Simulation summary

- pentatitanium trisilicide (Ti5Si3) [P6_3/mcm, hexagonal], interstitial Cl (Cl_i) diffusion, along [001], the fastest diffusion direction: r2SCAN+rVV10 + harmonic transition-state theory on rescaled r2SCAN geometries and vibrations (remark: not checked against measurements; one saddle of the network is mostly a move of host atoms, with an assumed prefactor) log₁₀[D(100 °C)/(m² s⁻¹)] -47.5, log₁₀[D(400 °C)/(m² s⁻¹)] -29.2, log₁₀[D(800 °C)/(m² s⁻¹)] -20.7, Arrhenius activation energy Ea of diffusion at 400 °C 3.04 eV, log₁₀ of the diffusivity prefactor in m²/s at 400 °C -6.5
- amorphous InGaO_x (In/Ga = 1/5), Ga atom (bonded to 4 O; to 5 O without the defect; 3.67 Å from the defect) at an O vacancy (charge 0; the missing O was bonded to 3 Ga; nearest metals Ga at 1.5 Å, Ga at 1.8 Å, Ga at 2.4 Å, Ga at 2.9 Å and In at 3.6 Å): r2SCAN (remark: such values missed their lab check; a learned potential made the glass) ⁷¹Ga C_Q 29.1 MHz, EFG asymmetry parameter η 0.10
- magnesium monoxide (MgO) [Fm-3m, cubic], Ti-B pair (Ti_Mg–B_Mg), charge +2, spin 1/2, about C1 symmetry, nucleus: O with 1 Ti at 1.97 Å and 4 Mg at 2.03 to 2.12 Å, 1.97 Å from the atom with the most spin: HSE06 ¹⁷O A-tensor eigenvalue of smallest magnitude 1.21 MHz, intermediate-magnitude principal value of the ¹⁷O hyperfine tensor 3.31 MHz, ¹⁷O HFC principal value Aii (greatest in magnitude) 4.77 MHz, core-polarisation term of the isotropic ¹⁷O HFCC -1.20 MHz
- reaction Mo(NH3)Cp2* → Mo(NH3)(Cp)* + (Cp)* on Mo/N-terminated β-Mo2N(001): harmonic transition-state theory on RPBE//rev-vdW-DF2 (remark: an adsorbate's ring lies on the surface, and has nearly left its metal; the barrier may be far too high, as the path may not begin at the reactant's lowest pose; no saddle was found on the path) log10(kf/s⁻¹) at 200 °C 13.0, log10(kf/s⁻¹) at 300 °C 13.1, log10(kf/s⁻¹) at 400 °C 13.1
- gaseous SbCl2(NEt2), name: dichloro(diethylamido)antimony: binary-encounter-Bethe (BEB) theory on G0W0 levels//ωB97X-D3(BJ) (remark: not checked against measurements) total EI cross section (70 eV) 25.5 Å², total EI cross section (100 eV) 24.4 Å², total EI cross section (200 eV) 18.9 Å², total EI cross section (500 eV) 10.8 Å², total EI cross section (1000 eV) 6.49 Å²
- polar Pca2₁ phase of Hf0.5Zr0.5O2 with 3.12 cat.% Ba and compensating vacancies on 1.56% of O sites, film constrained in plane to the (001) net of the polar phase, biaxially strained by +2%, own lowest-energy orientation, alloy modeled by one Zr16Hf15BaO63 SQS: r2SCAN+rVV10 effective number of nearest neighbors of O 3.3, average bond distance of O to its bonded neighbors 2.142 Å
- diamond(100)-(2×1), with one H on each dimer atom, after replacing 11.9 H per nm² by Br, reaction H(surface) + 1/2 Br2(g) → Br(surface) + 1/2 H2(g), lateral cell area of 1.01 nm²: r2SCAN+rVV10 (remark: this method missed its lab check on metals; a rebuilt layer, which a real surface needn't reach) mean ΔE_rxn from zero up to this coverage 1.24 eV
- gold dialuminide (AuAl2) [Fm-3m, cubic], V_Al–Ar complex, Ar with 4 Au and 6 Al neighbors: r2SCAN shortest Ar-Au interatomic distance 2.82 Å, shortest Ar-Al interatomic distance 3.14 Å, distance from Ar to the nearest ideal Al lattice site (vacant) 0.00 Å
- cubic gallium monophosphide, vacancy-N pair (V_Ga–N_P), lowest formation energy configuration for each q: r2SCAN (remark: not checked against measurements) minimum principal component of the elastic dipole tensor, charge state -2, Fermi level at the valence band maximum (positive for expansion) -19.7 eV, middle eigenvalue of the elastic dipole tensor, charge state -2, EF at the valence band maximum (positive for lattice expansion) -13.9 eV, maximum principal elastic dipole, charge -2, EF − E_VBM = 0 (positive for expansion) -6.2 eV
- wurtzite aluminium nitride, Sr substituting for Al (Sr_Al), charge 0, spin 1/2, about Cs symmetry, nucleus: Al with 4 N at 1.85 to 1.90 Å, 1.9 Å from the atom with the most spin, mean of 2 alike: DD-PBE0 on HSE06 geometries (remark: the isotropic part lacks core polarization) isotropic ²⁷Al HFCC -25.7 MHz, axial part b of the aluminum-27 hyperfine interaction (A∥ = A_iso + 2b) 0.69 MHz
- amorphous 2:1:3 indium-gallium-zinc oxide, O atom (bonded to 1 In and 3 Zn; 3.71 Å from the defect) at interstitial H (charge -1; as H on metal; nearest metals Zn at 1.9 Å, In at 1.9 Å, Zn at 2.1 Å, Zn at 2.2 Å and In at 3.4 Å): HSE06 on r2SCAN geometries (remark: such values missed their lab check; a learned potential made the glass; usually not the lowest form at this charge; includes a lasting rearrangement of the glass; the sign means little, as η is near 1) ¹⁷O QCC (C_Q) -1.75 MHz
- SiH2Cl2* → SiHCl2* + H* on Ru/Si-terminated RuSi(110) (CsCl-type) with 7.2 Cl per nm² already adsorbed, simulation cell of 0.97 nm² in the surface plane: r2SCAN+rVV10//rev-vdW-DF2 (remark: the same calculation in rev-vdW-DF2 missed its lab check on clean surfaces' barriers; the surface itself rearranges) transition-state energy referenced to the vapour-phase reactant -0.20 eV, ETS(covered) − ETS(clean), both relative to the gas phase 1.31 eV
- atomistic model 2 of the all-amorphous SiO2-on-InGaZnO4 stack, Ga atom (bonded to 4 O at 1.82 to 1.89 Å; 3.7 Å from the defect's centre; 1.5 Å into the amorphous InGaZnO4 from the interface) at C on O's site with added F (charge +5; 4.4 Å into the amorphous InGaZnO4 from the interface) in a stack: r2SCAN ΔSCF on HSE06 geometries (remark: atoms' shifts narrowly missed their lab check; one small model of the interface; includes a wider rearrangement of the stack; an unsure alignment; atoms move off their sites) core-level shift (CLS) of Ga 2p from its mean binding energy inside the pristine (defect-free) amorphous InGaZnO4 1.49 eV
- aqueous [Cu(NO3)(OH)(H2O)3], square pyramidal, doublet, ligand bound by 1 O; ligand, in any protonation state: nitrate: B3LYP-D4/C-PCM with 12 explicit outer waters number of H-bonds donated to outer-shell waters 6, number of H-bonds accepted from outer-shell waters 4
- polar orthorhombic hafnium(IV) oxide [Pca2_1, orthorhombic], Sc-Al pair (Sc_Hf–Al_Hf), charge -1, spin 1/2, about C1 symmetry, nucleus: Sc with 7 O at 2.04 to 2.57 Å, part of the defect, 2.57 Å from the atom with the most spin: DD-PBE0 on HSE06 geometries (remark: not checked against measurements; this charge is never the stable one; the electron may be partly the host's own) ⁴⁵Sc quadrupolar coupling constant CQ -19.7 MHz
- the reaction SiCl2I* → SiClI* + Cl* on Si-terminated Mo5Si3(110): harmonic transition-state theory on rev-vdW-DF2 (remark: this method missed its lab check on barriers; further bonds break past the saddle) log10(kf/s⁻¹) at 200 °C 11.3, log10(kf/s⁻¹) at 300 °C 11.6, log10(kf/s⁻¹) at 400 °C 11.8, lg(k_rev/s⁻¹) at 300 °C, site-normalised, unit coverages 4.1
- diamond cubic Si [Fd-3m], Pt on Si's site next to Sn on Si's site, in its lowest form at each charge: HSE06 (remark: the spin is unsure) defect level E(0/-1) − Ev, hydrostatic strain with ΔV/V₀ = -1.5% 1.010 eV, defect level E(0/-1) − Ev, hydrostatic strain with ΔV/V₀ = +1.5% 0.997 eV, (0/-1) transition level above the valence band maximum under +2% biaxial (001) in-plane strain, for the lowest-energy orientation 0.799 eV, defect level E(0/-1) − Ev in the most stable orientation, uniaxially stressed along [110] to -1% strain 0.927 eV, defect level E(0/-1) − Ev in the most stable orientation, uniaxially stressed along [110] to +1% strain 0.993 eV
- monoclinic zirconium(IV) oxide, interstitial N atom (N_i), total magnetization (μB): 1 for q = +2, 0 for q = +1: HSE06 (remark: such values missed their lab check) E_rel (q = +2, from the q = +1 geometry) 1.76 eV, S (q = +2, from the q = +1 geometry) 45, 1D effective phonon energy ħΩ, charge +2, +2/+1 CCD 35 meV, E_rel (q = +1, from the q = +2 geometry) 2.04 eV, S (q = +1, from the q = +2 geometry) 33, 1D effective phonon energy ħΩ, charge +1, +2/+1 CCD 59 meV
- amorphous InZnO_x (In/Zn = 5/1), O atom (bonded to 2 In and 2 Zn; 3.55 Å from the defect) at an O vacancy holding two H (charge +2; as one H on metal and a hydroxyl; the missing O was bonded to 3 In; nearest metals In at 2.0 Å, In at 2.1 Å, In at 2.3 Å, Zn at 3.4 Å and In at 3.6 Å): LAK on r2SCAN geometries (remark: such values missed their lab check; a learned potential made the glass) ¹⁷O QCC (C_Q) 2.66 MHz
- a shorted capacitor of wurtzite Al0.86Sc0.14N (0001) between Ni(111) electrodes, 8 cation planes thick, ordered alloy with zigzag chains of the rarer cation, fcc Ni strained to fit the film, abrupt single-domain model, at the interface that the polarization points toward: r2SCAN+rVV10 (remark: not checked against measurements) height of the first electrode layer above the film's outermost cations 2.31 Å, interface-plane rumpling on the electrode side 0.30 Å, areal Bader charge density of the nearer half of the electrode -5.37 e/nm², mean magnetic moment in the electrode's first plane 0.54 μB, avg. Bader charge, outermost film N -2.29 e, maximum protrusion of film nitrogen beyond the film's outermost cations -0.55 Å
- an N dangling bond (backed by two Ga and one Al) near the interface of SiO2 on the polar faces of Al0.25Ga0.75N, 0.8 Å into the Al0.25Ga0.75N from interface 2, the N face, (000-1), of Al0.25Ga0.75N against SiO2, total charge 0, reaction: N-H → bare N + H on a nearby anion: HISS + transition-state theory with a kT/h prefactor (remark: one path at one site in one model; not checked against measurements) log10(k_forward [s⁻¹]), ZPE included, at 125 °C -5.1, log10(k_forward [s⁻¹]), ZPE included, at 400 °C 2.5, log10 kr (s⁻¹, ZPE-corrected, T = 125 °C) 11.0, log10 kr (s⁻¹, ZPE-corrected, T = 400 °C) 12.0
- one Bi atom on free-standing monolayer 1H-WS2 with O in place of one S of the upper face: r2SCAN+rVV10 (remark: not checked against measurements; assumes that the spin changes freely) penetration barrier from above, relative to the landing site 8.89 eV, crossing barrier from the lower face to the upper face, with the landed adatom as initial state 8.77 eV
- wurtzite gallium mononitride [P6_3mc, hexagonal], N-Al pair (N_i–Al_Ga), charge +1, Cs symmetry, local vibrational mode: the 4th highest of 6, shared by the defect's Al and N, in a phonon gap: r2SCAN mode kinetic energy fraction on the defect N 0.32, normalised kinetic energy distribution (KED) weight in the mode for a neighbouring N atom 1.27 Å away from the defect's N 0.27, mode kinetic energy fraction on the defect Al 0.20, mode KE fraction on one Ga (1.97 Å from defect N) 0.08, vibration angle of the defect's N atom with respect to the c-axis 80 degrees
- overall reaction MoO2F2(g) + 3 CH3OH(g) → Mo(s) + 3 HCHO(g) + 2 H2O(g) + 2 HF(g): rev-vdW-DF2 (remark: this method missed its lab check, putting depositions too far uphill) reaction energy (electronic) 3.92 eV, Gibbs reaction energy at 200 °C, all gases at 1 bar each 1.68 eV, Gibbs reaction energy at 300 °C, all gases at 1 bar each 1.28 eV, Gibbs reaction energy at 400 °C, all gases at 1 bar each 0.88 eV